Simulation summary

TiMn₄Pt₁₅ [P4/mmm]
functional: DFT (r2SCAN)
V/N: 15.0 Å³ per atom

SrCaIr₂N₂ [P4̄m2]
functional: DFT (r2SCAN)
V/N: 17.6 Å³ per atom